Formula; Symmetry; Case; Theory; Remark; ∫(ρ↑ − ρ↓) dV over the atom's Voronoi cell [electrons]
3C-SiC; F4̄3m, No. 216; Si-site Mo, 3C polytype, charge +1, spin 1/2, about D2d symmetry, nucleus: Si with 4 C at 1.88 to 1.89 Å, 6.18 Å from the atom with the most spin, mean of 8 alike; HSE06 hybrid DFT; -; 0.001
HfO2; Pca21; C on O's site next to Sc on Hf's site, charge 0, spin 1/2, on the O site with 3 Hf at a mean 2.10 Å, about C1 symmetry, nucleus: Hf with 7 O at 2.03 to 2.25 Å, 4.64 Å from the atom with the most spin; r2SCAN on HSE06 geometries; "this charge is never the stable one; the electron may be partly the host's own"; 0.004